Calculations on Sn3V2S10 (C2/m) with HSE06+D3(BJ) (remark: doubtful) yield a computed Eg of 0.21 eV.

With DFT (PBEsol), we obtain for the (100) facet of AlGa2Sb3 (Cmc2_1) (film thickness 19.4 Å) a computed Eg of 0.70 eV.

Calculations on the (110) facet of AlIr2W (P4/mmm) (film thickness 8.0 Å) with r²SCAN+SOC yield a computed Eg of 0.00 eV.

Calculations on ZrBiLaSrO6 (R3) with HSE06 hybrid DFT yield a computed Eg of 4.58 eV.

Calculations on the (100) facet of TiWTa2C4 (I-4m2) (film thickness 11.0 Å) with r2SCAN meta-GGA yield a computed Eg of 0.00 eV.

Calculations on the (100) facet of In2IrO6 (Pnnm) (film thickness 10.0 Å) with DFT (PBEsol) yield a computed Eg of 0.00 eV.

With HSE06 hybrid DFT, we obtain for the (11-20) surface of CaTaN2 (R-3m) (9.4 Å film) a computed Eg of 0.00 eV.

Calculations on a (10-10) slab of Ni3V (about 8 Å thick, with palladium in place of the outermost nickel) with HSEsol yield a computed Eg of 0.00 eV.

With HSE06 hybrid DFT, we obtain for the (11-20) facet of La2SbSe (R-3m) (film thickness 11.1 Å) a computed Eg of 0.00 eV.

Calculations on the (100) facet of Ni2CoMoSi5 (I-4m2) (film thickness 5.6 Å) with HISS yield a computed Eg of 0.00 eV.

Calculations on Mo3Ti4 (Cm) with DFT (PBEsol) yield a computed Eg of 0.00 eV.

Calculations on Co2Al3Ga (Pn-3m) with HSE06 hybrid DFT yield a computed Eg of 0.00 eV.